Relaxed structures from a DFT study of interstitial Cu near the interface of SiO2 on Si(001) (model 2)

They can include metastable forms and reference structures, such as a clean host or a free molecule. Learned potentials proposed many of the starting structures, and made any amorphous part.

A periodic cell (CuH6O84Si167, charge -1), relaxed in r2SCAN:
258
Lattice="12.1738 0 0 0 12.1738 0 0.0833 -0.0539 29.9199" pbc="T T T"
H 12.134 8.186 0.041
Si 9.082 6.95 0.194
Si 7.035 10.746 0.533
Si 4.119 5.252 0.661
O 7.865 7.932 0.654
Si 0.946 0.407 0.808
O 8.622 5.571 0.907
O 3.882 6.805 1.047
H 3.537 1.236 1.111
Si 10.07 3.009 1.083
Si 11.178 7.758 1.079
O 2.057 11.423 1.133
Si 4.923 1.763 1.216
Si 0.033 4.096 1.211
Si 10.921 11.643 1.25
Si 7.33 8.842 1.934
O 3.002 9.105 1.873
Si 6.157 0.055 2.207
Si 8.747 4.596 2.221
Si 1.146 2.336 2.288
Si 4.749 3.764 2.363
Si 12.07 6.072 2.45
Si 3.556 7.655 2.406
Si 2.526 10.567 2.448
Si 9.933 1.151 2.473
Si 11.008 9.656 2.457
Si 6.752 4.282 3.526
Si 5.602 8.007 3.5
Si 7.943 0.666 3.628
Si 9.045 9.193 3.614
Si 4.363 11.502 3.611
Si 2.968 3.011 3.674
Si 1.81 6.681 3.693
Si 10.287 5.468 3.808
Si 0.65 10.226 3.822
Si 11.659 1.816 3.867
Si 6.145 6.135 4.891
Si 3.69 1.172 4.972
Si 7.324 2.486 4.98
Si 2.405 4.847 5.046
Si 9.654 7.355 5.039
Si 4.954 9.722 5.013
Si 8.507 10.999 5.012
Si 10.988 3.667 5.146
Si 0.062 12.111 5.124
Si 1.235 8.432 5.16
Si 5.504 1.838 6.341
Si 4.307 5.488 6.303
Si 1.904 0.574 6.416
Si 9.128 3.05 6.413
Si 7.871 6.713 6.401
Si 11.516 7.892 6.43
Si 3.117 9.097 6.394
Si 6.721 10.37 6.403
Si 10.35 11.545 6.403
Si 0.63 4.282 6.481
Si 6.115 0.026 7.737
Si 9.759 1.214 7.747
Si 4.905 3.668 7.708
Si 3.697 7.279 7.742
Si 1.263 2.414 7.771
Si 8.516 4.884 7.763
Si 12.155 6.097 7.822
Si 7.296 8.542 7.767
Si 10.95 9.729 7.782
Si 2.495 10.924 7.761
Si 7.946 0.62 9.101
Si 11.591 1.802 9.12
Si 3.093 3.047 9.103
Si 6.705 4.262 9.127
Si 1.852 6.721 9.12
Si 5.483 7.922 9.131
Si 9.12 9.127 9.133
Si 0.637 10.339 9.108
Si 4.304 11.571 9.106
Si 10.327 5.476 9.162
Si 3.683 1.203 10.471
Si 7.313 2.413 10.478
Si 10.942 3.618 10.481
Si 2.478 4.88 10.451
Si 6.121 6.11 10.481
Si 9.725 7.322 10.513
Si 1.244 8.545 10.505
Si 4.892 9.764 10.486
Si 8.561 10.987 10.468
Si 0.034 12.148 10.495
Si 5.492 1.79 11.847
Si 0.631 4.263 11.764
Si 4.303 5.489 11.824
Si 11.559 7.953 11.849
Si 6.732 10.415 11.805
Si 1.871 0.578 11.852
Si 9.111 3.02 11.866
Si 7.907 6.739 11.892
Si 3.069 9.186 11.869
Si 10.388 11.531 11.87
Si 1.247 2.447 13.119
Si 12.143 6.07 13.1
Si 9.721 1.16 13.218
Si 4.924 3.639 13.155
Si 8.47 4.861 13.205
Si 3.728 7.342 13.161
Si 7.406 8.677 13.184
Si 10.995 9.741 13.321
Si 2.448 10.964 13.326
Si 6.049 12.137 13.256
Si 1.811 6.756 14.36
Si 11.607 1.826 14.462
Si 3.081 3.048 14.456
Si 10.321 5.469 14.474
Si 5.548 8.148 14.478
Si 7.896 0.466 14.602
Si 6.696 4.17 14.602
Si 9.206 9.113 14.728
Si 0.632 10.365 14.747
Si 4.263 11.542 14.741
O 6.402 7.089 15.363
Si 2.444 4.946 15.648
Si 10.945 3.628 15.792
Si 3.647 1.313 15.931
Si 7.385 2.351 15.869
Si 12.162 0.153 16
Si 9.718 7.151 15.956
Si 1.321 8.416 15.963
Si 4.868 9.653 16.141
Si 8.544 10.948 16.142
Si 6.295 5.735 16.328
Si 0.585 4.491 16.961
Si 4.024 5.943 17.039
Si 11.722 7.38 17.084
Si 10.119 0.275 17.235
Si 5.524 1.966 17.206
Si 9.335 2.602 17.176
Si 1.793 0.919 17.325
Cu 8.279 6.033 17.303
Si 3.292 8.235 17.284
Si 6.794 9.957 17.523
O 0.096 5.921 17.628
O 5.218 3.302 18.085
H 2.182 11.964 18.211
O 5.932 0.829 18.287
Si 1.424 2.985 18.511
O 11.417 8.17 18.483
O 9.15 3.389 18.649
Si 4.175 4.37 18.729
O 3.039 8.531 18.897
Si 6.015 11.573 19.015
O 2.83 3.545 19.151
O 9.855 10.142 19.194
Si 7.322 8.39 19.337
O 8.869 7.782 19.377
Si 10.471 11.63 19.385
Si 10.269 8.62 19.495
O 6.255 7.168 19.57
O 4.532 11.271 19.621
O 0.374 2.869 19.751
O 12.04 11.626 19.858
O 4.871 4.93 20.085
Si 8.887 3.209 20.241
O 7.035 11.699 20.279
O 7.866 1.984 20.473
Si 2.935 8.309 20.495
H 7.203 9.23 20.55
O 9.633 0.08 20.632
Si 5.364 6.353 20.663
O 2.319 -0.007 20.781
O 1.431 7.882 20.915
Si 8.105 0.476 21.009
O 10.27 2.878 21.012
O 8.223 4.505 20.964
O 4.046 7.237 21.018
O 10.96 8.614 20.952
Si 3.643 11.23 20.962
Si 11.862 2.712 21.191
O 3.216 9.706 21.25
Si 0.742 12.066 21.158
Si 12.188 7.872 21.692
O 0.149 1.27 21.76
O 11.718 6.329 21.782
O 6.279 5.969 21.959
O 4.542 11.716 22.211
O 0.143 3.809 22.276
Si 7.329 4.776 22.302
O 0.66 10.947 22.297
H 7.942 0.378 22.464
O 6.6 3.389 22.75
Si 12.019 5.246 22.925
O 0.104 8.589 23.159
Si 12.222 10.163 23.548
O 8.246 5.213 23.575
O 1.157 5.757 23.701
Si 4.587 -0.004 23.751
O 4.957 1.562 23.753
O 10.713 10.715 23.784
O 10.823 5.262 23.997
Si 6.114 2.621 24.091
O 3.132 11.896 24.408
Si 9.428 4.77 24.595
O 5.702 11.384 24.606
O 9.54 3.154 24.711
O 7.323 1.825 24.837
O 8.203 10.629 24.755
O 6.321 8.869 24.943
O 0.965 10.442 24.865
O 3.242 5.206 25.011
O 5.613 6.342 24.952
Si 9.726 11.076 25.011
O 5.494 3.73 25.08
O 9.668 0.519 25.219
Si 1.656 5.389 25.175
Si 6.722 10.384 25.332
Si 8.834 1.895 25.431
Si 4.75 5.085 25.493
Si 2.384 10.949 25.474
O 0.983 3.964 25.604
Si 6.055 7.592 25.875
O 3.325 9.691 25.867
O 9.214 5.443 26.059
O 1.281 6.612 26.177
O 10.296 10.164 26.218
O 2.926 2.435 26.548
O 7.393 7.239 26.708
O 0.462 1.545 26.807
Si 1.392 2.897 26.761
O 4.869 7.898 26.931
O 2.146 11.728 26.869
O 8.782 2.22 27.012
O 6.67 10.537 26.964
O 4.736 5.151 27.11
H 3.64 2.643 27.161
Si 8.292 6.016 27.26
Si 3.739 8.989 27.275
O 12.021 8.494 27.48
Si 1.095 7.422 27.571
Si 11.126 9.864 27.56
Si 0.906 0.216 27.659
O 7.315 4.808 27.749
O 12.001 11.202 27.837
O 2.43 8.287 27.914
O 5.443 2.912 28.072
O 1.164 3.68 28.14
Si 5.781 4.504 28.145
O 5.508 0.29 28.258
O 4.42 10.051 28.306
Si 5.838 10.863 28.347
O 9.293 0.145 28.487
Si 8.887 1.713 28.527
O 9.165 6.589 28.505
O 0.923 6.268 28.713
O 10.008 9.777 28.755
Si 5.871 1.669 29.038
O 1.283 0.729 29.152
O 7.466 1.813 29.286
Si 1.321 4.782 29.291
O 9.886 2.645 29.39
O 5.503 5.125 29.602
Si 9.4 11.088 29.579
O 2.893 4.729 29.742

A periodic cell (CuH6O84Si167, charge +1), relaxed in HSE06:
258
Lattice="12.1738 0 0 0 12.1738 0 0.0833 -0.0539 29.9199" pbc="T T T"
H 12.108 8.168 0.076
Si 9.053 6.949 0.234
Si 7.035 10.75 0.552
Si 4.114 5.257 0.689
O 7.841 7.93 0.696
Si 0.94 0.408 0.836
O 8.603 5.577 0.96
Si 10.059 3.012 1.11
O 3.9 6.806 1.093
Si 11.15 7.753 1.113
H 3.53 1.23 1.175
Si 4.917 1.758 1.245
Si 0.018 4.101 1.237
O 2.051 11.432 1.173
Si 10.919 11.642 1.284
O 2.992 9.103 1.912
Si 7.316 8.852 1.96
Si 6.16 0.054 2.227
Si 1.135 2.34 2.306
Si 8.74 4.592 2.256
Si 4.747 3.761 2.384
Si 3.55 7.657 2.436
Si 9.93 1.151 2.498
Si 12.05 6.07 2.482
Si 10.998 9.653 2.485
Si 2.521 10.566 2.473
Si 5.595 8.012 3.527
Si 7.939 0.662 3.647
Si 6.743 4.274 3.551
Si 9.035 9.193 3.634
Si 4.365 11.499 3.625
Si 2.962 3.007 3.684
Si 1.797 6.678 3.712
Si 10.277 5.461 3.84
Si 0.641 10.222 3.841
Si 11.655 1.817 3.884
Si 6.137 6.131 4.904
Si 3.685 1.167 4.977
Si 7.316 2.478 4.997
Si 4.947 9.722 5.03
Si 8.499 10.998 5.028
Si 2.397 4.839 5.053
Si 9.641 7.356 5.053
Si 0.054 12.108 5.133
Si 10.98 3.657 5.167
Si 1.227 8.428 5.176
Si 5.496 1.83 6.349
Si 4.297 5.481 6.306
Si 1.901 0.566 6.415
Si 9.12 3.034 6.429
Si 7.862 6.707 6.41
Si 11.504 7.89 6.435
Si 3.109 9.094 6.405
Si 6.714 10.364 6.413
Si 10.343 11.54 6.407
Si 0.624 4.274 6.489
Si 6.103 0.017 7.74
Si 4.893 3.661 7.707
Si 3.688 7.271 7.742
Si 9.747 1.194 7.759
Si 1.258 2.399 7.767
Si 8.509 4.875 7.762
Si 12.147 6.093 7.815
Si 7.286 8.533 7.77
Si 10.944 9.729 7.783
Si 2.487 10.921 7.766
Si 7.931 0.586 9.107
Si 11.592 1.777 9.112
Si 3.082 3.035 9.099
Si 6.696 4.25 9.117
Si 1.838 6.72 9.111
Si 5.472 7.917 9.128
Si 9.114 9.121 9.125
Si 0.63 10.337 9.107
Si 4.296 11.567 9.107
Si 10.324 5.463 9.15
Si 2.458 4.873 10.428
Si 3.667 1.196 10.472
Si 7.297 2.393 10.456
Si 10.948 3.599 10.451
Si 6.111 6.098 10.466
Si 9.733 7.317 10.486
Si 1.24 8.542 10.495
Si 4.875 9.758 10.479
Si 8.533 10.95 10.485
Si 0.029 12.135 10.504
Si 0.626 4.229 11.75
Si 5.49 1.766 11.836
Si 9.124 2.962 11.805
Si 4.278 5.49 11.793
Si 7.911 6.747 11.847
Si 11.554 7.954 11.835
Si 6.697 10.375 11.826
Si 1.868 0.562 11.864
Si 3.056 9.189 11.858
Si 10.372 11.503 11.861
Si 1.254 2.437 13.125
Si 4.856 3.622 13.108
Si 8.506 4.833 13.075
Si 12.208 6.077 13.056
Si 3.713 7.34 13.128
Si 9.714 1.138 13.196
Si 7.354 8.616 13.204
Si 10.992 9.727 13.318
Si 2.441 10.947 13.337
Si 6.03 12.121 13.255
Si 11.601 1.785 14.429
Si 10.359 5.482 14.381
Si 1.833 6.749 14.366
Si 3.075 3.035 14.495
Si 6.66 4.252 14.465
Si 5.531 7.984 14.505
Si 7.881 0.499 14.571
Si 9.129 9.188 14.683
Si 4.268 11.502 14.748
Si 0.614 10.353 14.752
Cu 8.749 4.298 15.721
Si 2.561 4.992 15.675
Si 7.342 2.379 15.848
Si 11.048 3.59 15.784
Si 6.333 6.19 15.765
Si 9.454 7.135 15.81
Si 12.164 0.149 16.003
Si 3.652 1.282 15.956
Si 1.182 8.358 15.951
Si 4.864 9.578 16.117
Si 8.477 10.982 16.151
O 7.945 6.473 16.329
Si 0.644 4.522 16.968
Si 4.233 6.042 17.017
Si 11.51 7.313 17.096
Si 10.117 0.234 17.226
Si 5.522 1.986 17.22
Si 9.369 2.545 17.24
Si 1.784 0.938 17.348
Si 3.221 8.226 17.286
Si 6.745 9.969 17.547
O 12.122 5.879 17.585
O 5.314 3.354 18.061
H 2.152 11.988 18.242
O 5.994 0.855 18.267
Si 1.463 3.026 18.527
O 11.334 8.13 18.473
O 9.131 3.297 18.689
Si 4.276 4.42 18.698
O 2.998 8.504 18.888
O 2.901 3.623 19.027
Si 6.016 11.613 19.034
O 9.915 10.176 19.18
O 8.85 7.854 19.382
Si 7.3 8.404 19.355
Si 10.497 11.664 19.413
O 6.266 7.146 19.502
Si 10.256 8.65 19.532
O 4.534 11.361 19.634
O 0.478 2.958 19.804
O 12.064 11.714 19.852
O 4.894 4.956 20.084
Si 8.908 3.189 20.302
O 7.074 11.701 20.255
Si 2.94 8.319 20.502
O 9.647 0.087 20.648
O 7.891 1.976 20.589
H 7.109 9.228 20.567
Si 5.397 6.378 20.659
O 2.333 0.019 20.798
O 1.447 7.893 20.94
O 10.331 2.885 20.985
O 8.256 4.498 20.994
O 4.083 7.27 20.991
O 10.988 8.632 20.953
Si 3.655 11.264 20.985
Si 8.121 0.45 21.059
Si 11.916 2.765 21.224
O 3.238 9.73 21.205
Si 0.76 12.11 21.179
Si 12.205 7.896 21.727
O 0.197 1.322 21.774
O 11.725 6.363 21.823
O 6.333 6.01 21.93
O 4.55 11.711 22.238
O 0.145 3.857 22.317
Si 7.351 4.799 22.324
O 0.633 10.976 22.288
H 7.947 0.269 22.499
O 6.581 3.439 22.762
Si 12.018 5.288 22.979
O 0.115 8.634 23.171
O 8.261 5.23 23.593
Si 12.224 10.207 23.567
O 4.986 1.569 23.741
O 1.154 5.794 23.747
Si 4.611 0.008 23.779
O 10.716 10.744 23.807
O 10.817 5.299 24.036
Si 6.112 2.651 24.101
O 3.162 11.919 24.441
Si 9.428 4.797 24.638
O 5.729 11.393 24.617
O 7.336 1.873 24.833
O 9.55 3.186 24.758
O 8.215 10.631 24.793
O 0.984 10.494 24.858
O 3.234 5.232 25.042
O 5.61 6.352 24.971
O 6.328 8.877 24.971
Si 9.731 11.098 25.042
O 5.469 3.741 25.087
O 9.658 0.542 25.227
Si 1.652 5.413 25.221
Si 6.733 10.388 25.362
Si 8.835 1.92 25.456
Si 4.742 5.1 25.515
Si 2.391 10.985 25.502
O 0.976 3.99 25.641
Si 6.044 7.6 25.899
O 3.308 9.719 25.906
O 9.195 5.473 26.091
O 1.274 6.63 26.221
O 10.319 10.196 26.243
O 2.907 2.451 26.569
Si 1.38 2.919 26.794
O 7.368 7.244 26.75
O 0.445 1.573 26.857
O 4.845 7.908 26.934
O 2.132 11.768 26.885
O 8.768 2.215 27.039
O 6.663 10.55 26.989
O 4.74 5.155 27.129
H 3.623 2.643 27.18
Si 8.27 6.027 27.298
Si 3.729 9 27.302
O 12.022 8.516 27.519
Si 1.09 7.441 27.609
Si 11.131 9.886 27.592
Si 0.899 0.24 27.692
O 7.305 4.81 27.779
O 2.426 8.301 27.947
O 12.006 11.22 27.877
O 5.426 2.914 28.104
O 1.171 3.704 28.173
Si 5.772 4.503 28.168
O 5.491 0.289 28.293
O 4.426 10.044 28.337
Si 5.832 10.867 28.37
O 9.292 0.16 28.533
O 9.137 6.59 28.549
Si 8.871 1.721 28.557
O 0.916 6.29 28.753
O 10.008 9.796 28.779
Si 5.856 1.669 29.059
O 1.278 0.736 29.189
O 7.448 1.808 29.31
Si 1.31 4.804 29.322
O 9.858 2.657 29.426
O 5.485 5.119 29.623
Si 9.4 11.097 29.608
O 2.868 4.749 29.807

A periodic cell (CuH6O84Si167, net moment 1 μB), relaxed in HSE06:
258
Lattice="12.1738 0 0 0 12.1738 0 0.0833 -0.0539 29.9199" pbc="T T T"
H 12.112 8.169 0.059
Si 9.061 6.945 0.221
Si 7.037 10.745 0.55
Si 4.117 5.259 0.681
O 7.85 7.925 0.689
Si 0.944 0.404 0.829
O 8.614 5.57 0.942
Si 10.061 3.009 1.103
O 3.912 6.809 1.084
Si 11.159 7.753 1.1
H 3.535 1.231 1.17
Si 4.923 1.758 1.243
Si 0.02 4.098 1.231
O 2.058 11.431 1.166
Si 10.923 11.639 1.279
O 3.003 9.106 1.901
Si 7.325 8.847 1.957
Si 6.164 0.052 2.225
Si 8.747 4.594 2.248
Si 1.141 2.339 2.297
Si 4.753 3.764 2.377
Si 3.56 7.66 2.43
Si 9.935 1.151 2.492
Si 12.061 6.073 2.47
Si 11.007 9.651 2.479
Si 2.528 10.567 2.47
Si 6.75 4.28 3.543
Si 5.603 8.016 3.524
Si 7.944 0.666 3.643
Si 9.044 9.195 3.63
Si 4.368 11.503 3.625
Si 2.967 3.012 3.678
Si 1.807 6.682 3.704
Si 10.286 5.468 3.828
Si 0.649 10.224 3.837
Si 11.66 1.82 3.878
Si 6.146 6.136 4.901
Si 3.69 1.175 4.975
Si 7.323 2.486 4.99
Si 2.405 4.845 5.05
Si 4.955 9.727 5.029
Si 8.507 11.002 5.023
Si 9.652 7.358 5.05
Si 0.061 12.112 5.129
Si 10.991 3.668 5.155
Si 1.237 8.431 5.172
Si 5.502 1.841 6.345
Si 4.306 5.488 6.304
Si 1.905 0.577 6.415
Si 9.13 3.052 6.415
Si 7.871 6.714 6.407
Si 11.516 7.892 6.435
Si 3.118 9.1 6.403
Si 6.722 10.374 6.411
Si 10.35 11.547 6.405
Si 0.632 4.283 6.487
Si 6.114 0.03 7.736
Si 9.762 1.216 7.742
Si 4.904 3.671 7.708
Si 3.696 7.278 7.741
Si 1.265 2.413 7.771
Si 8.518 4.884 7.761
Si 12.157 6.097 7.823
Si 7.295 8.543 7.767
Si 10.95 9.731 7.779
Si 2.495 10.93 7.762
Si 7.948 0.624 9.088
Si 11.593 1.799 9.114
Si 3.093 3.049 9.103
Si 6.707 4.263 9.12
Si 1.854 6.722 9.119
Si 5.481 7.924 9.124
Si 9.121 9.128 9.126
Si 0.636 10.341 9.1
Si 4.304 11.581 9.103
Si 10.328 5.475 9.156
Si 2.479 4.881 10.449
Si 8.566 10.993 10.448
Si 3.686 1.211 10.472
Si 7.313 2.411 10.464
Si 10.947 3.615 10.468
Si 6.123 6.112 10.469
Si 9.725 7.322 10.501
Si 1.241 8.547 10.493
Si 4.888 9.769 10.469
Si 0.037 12.145 10.488
Si 1.872 0.579 11.843
Si 5.501 1.798 11.844
Si 9.117 3.002 11.84
Si 0.629 4.258 11.756
Si 4.31 5.495 11.816
Si 11.557 7.951 11.836
Si 3.062 9.199 11.848
Si 6.729 10.436 11.768
Si 7.906 6.746 11.876
Si 10.389 11.524 11.855
Si 1.25 2.446 13.107
Si 12.146 6.071 13.086
Si 3.718 7.356 13.129
Si 7.393 8.7 13.14
Si 9.728 1.15 13.2
Si 4.926 3.649 13.156
Si 8.481 4.849 13.16
Si 6.047 12.136 13.241
Si 10.995 9.734 13.306
Si 2.445 10.965 13.314
Si 1.816 6.755 14.337
Si 11.613 1.809 14.444
Si 3.084 3.042 14.446
Si 10.326 5.425 14.446
Si 5.532 8.179 14.425
Si 7.909 0.442 14.57
Si 6.747 4.121 14.577
Si 9.173 9.127 14.696
Si 0.626 10.365 14.732
Si 4.261 11.544 14.726
O 6.438 7.08 15.226
Si 2.47 4.954 15.623
Si 10.969 3.603 15.784
Si 3.65 1.313 15.924
Si 7.411 2.305 15.854
Si 9.689 7.133 15.878
Si 1.29 8.402 15.93
Si 12.168 0.148 15.99
Si 4.859 9.654 16.122
Si 8.539 10.946 16.135
Si 6.302 5.766 16.195
Si 0.613 4.484 16.945
Si 4.06 5.976 17.006
Si 11.694 7.348 17.067
Si 10.129 0.254 17.225
Si 5.537 1.969 17.184
Si 9.352 2.578 17.167
Si 1.795 0.922 17.318
Si 3.27 8.245 17.268
Cu 8.243 6.148 17.415
Si 6.773 9.993 17.518
O 0.072 5.9 17.601
O 5.301 3.37 17.983
H 2.186 11.973 18.206
O 5.885 0.867 18.315
O 11.394 8.153 18.445
Si 1.468 2.995 18.502
O 9.115 3.385 18.619
Si 4.236 4.384 18.676
O 3.017 8.503 18.878
Si 5.998 11.604 19.023
O 2.91 3.533 19.067
O 9.87 10.132 19.185
O 8.859 7.786 19.307
Si 7.321 8.43 19.332
Si 10.48 11.62 19.382
O 6.275 7.185 19.542
Si 10.27 8.609 19.478
O 4.534 11.262 19.634
O 0.471 2.942 19.778
O 12.046 11.634 19.844
O 4.92 4.941 20.031
Si 8.905 3.201 20.223
O 7.041 11.708 20.262
O 7.894 1.977 20.478
Si 2.93 8.288 20.482
O 9.634 0.063 20.618
Si 5.389 6.358 20.641
H 7.238 9.245 20.56
O 2.321 -0.03 20.776
O 10.316 2.874 20.925
O 1.431 7.858 20.906
O 10.958 8.566 20.925
Si 8.116 0.468 21.009
O 8.25 4.492 20.959
O 4.06 7.226 20.979
Si 3.64 11.212 20.972
Si 0.745 12.068 21.15
Si 11.898 2.735 21.181
O 3.214 9.683 21.227
O 0.172 1.286 21.726
Si 12.191 7.856 21.693
O 11.723 6.319 21.803
O 6.31 5.969 21.922
O 4.529 11.681 22.226
O 0.114 3.806 22.307
Si 7.347 4.769 22.295
O 0.629 10.961 22.29
H 7.951 0.355 22.459
O 6.601 3.394 22.736
Si 12.01 5.245 22.959
O 0.101 8.603 23.136
Si 12.218 10.171 23.548
O 8.256 5.204 23.567
O 4.981 1.546 23.724
O 1.148 5.749 23.727
Si 4.598 -0.015 23.761
O 10.711 10.709 23.803
O 10.813 5.275 24.024
Si 6.112 2.625 24.078
O 3.15 11.901 24.431
Si 9.419 4.777 24.618
O 5.716 11.375 24.605
O 9.539 3.166 24.744
O 7.325 1.851 24.834
O 0.98 10.447 24.845
O 8.205 10.616 24.782
O 5.464 3.729 25.047
O 3.23 5.221 25.031
O 5.606 6.34 24.958
O 6.321 8.863 24.965
Si 9.723 11.078 25.03
O 9.653 0.522 25.213
Si 1.646 5.395 25.206
Si 8.829 1.9 25.445
Si 6.723 10.376 25.352
Si 4.74 5.083 25.493
Si 2.382 10.958 25.485
O 0.976 3.974 25.642
Si 6.038 7.585 25.89
O 3.312 9.701 25.894
O 9.184 5.458 26.071
O 1.265 6.621 26.195
O 10.303 10.182 26.24
O 2.91 2.431 26.561
O 7.363 7.229 26.74
O 0.448 1.558 26.849
Si 1.385 2.901 26.791
O 4.841 7.889 26.929
O 2.121 11.741 26.868
O 8.773 2.198 27.028
O 6.656 10.542 26.979
O 4.744 5.132 27.107
H 3.626 2.623 27.172
Si 8.27 6.013 27.285
Si 3.726 8.985 27.292
O 12.014 8.503 27.503
Si 1.083 7.427 27.588
Si 11.123 9.872 27.584
Si 0.897 0.222 27.682
O 7.306 4.795 27.769
O 2.418 8.287 27.93
O 11.998 11.206 27.865
O 5.427 2.9 28.095
O 1.184 3.683 28.173
Si 5.772 4.49 28.155
O 5.485 0.277 28.291
O 4.423 10.029 28.327
Si 5.829 10.855 28.366
O 9.298 0.151 28.527
Si 8.874 1.711 28.549
O 9.137 6.583 28.533
O 0.908 6.273 28.727
O 10.006 9.785 28.776
Si 5.855 1.657 29.056
O 1.283 0.718 29.176
O 7.449 1.795 29.295
Si 1.31 4.794 29.315
O 9.856 2.653 29.416
O 5.482 5.117 29.604
Si 9.402 11.09 29.606
O 2.868 4.759 29.798
